According to r2SCAN+rVV10, Ga3B5N6P2 (space group P3m1, No. 156) has a calculated band gap of 0.20 eV. According to HSE06, ScInO3 (space group R32, No. 155) (+1% equibiaxial strain in (0001)) has a calculated band gap of 4.40 eV.